Compound, Case, Functional, Remark, Result
the aqueous cleavage of the Si-N bond of Si(NHSiH3)2(NH2)-NHSiH3 (a cluster model of silicon nitride) by H2F3⁻, "3 further explicit waters, etchant at 1 mol/L, associative path", ωB97M-V/SMD//B3LYP-D4, this method missed its lab check, electronic energy of the third transition state relative to the separated reactants (Si-N breaks) -87.3 kJ/mol; electronic energy of the product complex relative to the separated reactants -165.5 kJ/mol
oxidation of the Ga–P bond in the GaP cluster model Ga(OH)2(H2O)-PH2 by H2O2 in aqueous solution, "1 further explicit water, etchant at 1 mol/L, multistep oxidation", ωB97M-V/SMD//B3LYP-D4, "this method missed its lab check; probably too high, as this functional overestimates saddles with a long O-O bond; includes the metal's uptake of water; the metal may hold too few waters", "electronic energy of the third transition state relative to the separated reactants (P-O forms, Ga-P breaks, O-O breaks and H transfer) 49.9 kJ/mol"